First-principles data

With r²SCAN, we obtain for Y₃C₂ (R3̄m) (+1.6% biaxial strain in the (11-20) plane) a DOS within ~0.2 eV of E_F of 0.251 states/eV per atom. Calculations on germanium tetrabromide (I4̄2m) (at 1.5 GPa) with HSE06+D3 yield a calculated E_gap of 4.20 eV. Calculations on Ag5BiO5 (C2/m) (+0.8% biaxial strain in the (001) plane) with BLYP yield a DOS within ~0.4 eV of E_F of 0.386 states/eV per atom. Calculations on carbon dioxide (Pbcn) (-1.5% biaxial strain in the (100) plane) with PET-MAD-S 1.6+D3(BJ) (machine-learned potential) yield a lowest zone-centre optic mode frequency (negative when imaginary) of -26.47 cm^-1.